Computed values

r2SCAN predicts that GaGd (Cmcm) has a resistivity times mean free path along worst axis of 29.2 ×10⁻¹⁶ Ω m² and a spin polarisation of current of 26 %.
r2SCAN predicts that Ir-193 Moessbauer spectrometry of In3Ir2NiY3 (P-62m) has an isomer shift against Ir metal (Ir) of 1.37 mm/s.
r2SCAN predicts that ZrHf2Ca3P6 (C2/m) has a unscreened plasma energy of free electrons of 2.04 eV, a least unscreened plasma energy over polarisations of 1.75 eV, a lowest plasmon of 17.18 eV, a sunlight absorbed by an opaque piece of 59 %, a daylight through a 10 nm film of 36 % and a width of hyperbolic range of 0.00 eV.
r2SCAN+rVV10 gives Cs2PbSn2S4 (C2/m) a volume of 31 Å³/atom.